First-principles data

We ran DFT-r2SCAN on a Ga atom (bonded to 4 O; 3.65 Å from the defect) at interstitial H (charge -1; as H on metal; nearest metals Zn at 1.7 Å, Zn at 1.8 Å, Zn at 3.5 Å, Ga at 3.6 Å and In at 3.7 Å) in low-density a-InGaZnO4 model with ρ = 5.24 g·cm⁻³ (remark: such values missed their lab check; a learned potential made the glass; usually not the lowest form at this charge; includes a lasting rearrangement of the glass) and found that its gallium-71 quadrupolar coupling C_Q is 10.1 MHz and its quadrupolar asymmetry parameter η_Q is 0.22.